Crystal; Symmetry; Case; Theory; Work function Φ [eV]
Rh8V; I4/mmm; (110) face, 11.3 Å thick; WC; 4.8
Al2Ru3Ti; P4/mmm; (101) face, 11.4 Å thick; HISS; 4.1
Bi3Te2Se2; C2/m; (110) face, 4.2 Å thick; HSE; 4.6
Pd4Cu3Sn2; C2/m; (100) surface, 8.0 Å film; mTASK; 4.0